Calculations on the gas-phase silylation Mo(CH2CHCH2)Cp(CO)2 + Si2Cl6 → Mo(SiCl3)Cp(CO)2 + SiCl3CH2CHCH2 with ωB97X-D3(BJ) yield a distance between the newly bonded Si and C atoms in the second product of 1.85 angstrom, a second-product Mayer bond order for the newly created Si–C bond of 1.10 and a Hirshfeld charge at the Si center of the second product of 0.36 e.
With LAK on r²SCAN geometries, we obtain for an In atom (neighbours O at 2.02, 2.06, 2.10, 2.16 and 2.28 Å; nearest metal Ga at 3.11 Å; 2.38 Å from the defect) at an O vacancy (charge +2; the missing O was bonded to 1 In and 2 Ga; nearest metals In at 2.4 Å, Ga at 2.5 Å, Ga at 2.6 Å, Ga at 2.8 Å and Ga at 3.2 Å) in a-In-Ga-O (cation ratio In:Ga = 1:2) (remark: such values missed their lab check, which had only other elements; a learned potential made the glass; includes a lasting rearrangement of the glass) an indium-115 quadrupolar coupling C_Q of -293 MHz and a quadrupole asymmetry parameter η of 0.52.
Calculations on titanium at the aluminum position adjacent to scandium at the aluminum position in aluminum nitride (charge 0, spin 1/2, about Cs symmetry, nucleus: Al with 4 N at 1.87 to 1.89 Å, 3.23 Å from the atom with the most spin, mean of 2 alike) with DD-PBE0 on HSE06 geometries (remark: the isotropic part lacks core polarization) yield an isotropic ²⁷Al HFCC of 3.62 MHz and a b(²⁷Al) = (A∥ − A_iso)/2 of 0.57 MHz.
With HSE06-D3(BJ)//r²SCAN+rVV10, we obtain for the reaction CH3* + H* → CH4(g) (recombinative desorption) at the two atoms of one dimer (Ge-CH3 and Sn-H) on Ge(001) 2×1 surface without co-adsorbates (surface cell area 2.56 nm²) (remark: not checked against measurements; the surface rearranged as it relaxed) a reaction energy to the separated products of 0.49 eV, a surface reaction energy excluding product desorption of 0.26 eV and a desorption energy of the gaseous product of 0.23 eV.
With DD-PBE0, we obtain for interstitial O in amorphous In2O3 (at a site where it rests at charge 0 as a peroxide ion, with O bonded to In at 2.16 Å, In at 2.22 Å, and O bonded to In at 2.11 Å, In at 2.33 Å, In at 2.53 Å) (remark: a learned potential made the glass; not checked against measurements, and a related check on crystals missed; one site in one model) a (−2/0) charge transition level below the CBM of 0.96 eV and a (−2/0) charge transition level above the VBM of 1.70 eV.
With RPBE on rescaled r²SCAN geometries, we obtain for an interstitial oxygen atom in niobium monocarbide in Fm-3m, no. 225 (a further low-energy defect structure, host C dislodged to an off-lattice position by O taking its site, 6 Nb and 1 C around the O atom, which lies 0.36 Å from the closest ideal C site) (remark: not checked against measurements) a ΔE without ZPE vs. the lowest-energy r2SCAN site (O next to 6 Nb and 1 C, host C off-lattice) of 0.16 eV.
Calculations on polar orthorhombic HfO2 (space group 29) with cation-site Ba at 6.25% and compensating O vacancies on 3.12% of the O sublattice ((111) layer strained biaxially by -2%, random alloy modelled by a single Hf30Ba2O62 SQS, no domain walls, long axis as 1 and polarization direction as 3, fluorite taken as the nonpolar reference) with DFT-PBEsol (remark: not checked against measurements) yield a stiffness tensor element c44 of 85 GPa, a stiffness tensor element c55 of 74 GPa and a stiffness tensor element c66 of 99 GPa.
Calculations on nitrogen at the oxygen position adjacent to fluorine at the oxygen position in hexagonal lanthana in P-3m1, no. 164 (charge -2, on the O site with 6 La at 2.73 Å and the O site with 4 La at 2.37 to 2.45 Å, atom: O with 4 La at 2.34 to 2.47 Å, 4.0 Å from the defect) with PBEsol ΔSCF on r²SCAN geometries (remark: such values missed their lab check) yield an O 1s core-level shift relative to the same site in the perfect crystal of -0.31 eV and an O 1s XPS chemical shift vs. the mean of all oxygen sites in the defect-free crystal of -0.18 eV.